DFT results

With r2SCAN+D3(BJ)-ATM, we obtain for the indium gallium telluride InGaTe3 in R32, No. 155 an energy of formation of -0.24 eV per atom.
With DFT-PBE, we obtain for ordered Sc0.5Al0.5N in P3m1, No. 156 a static permittivity of 11.9.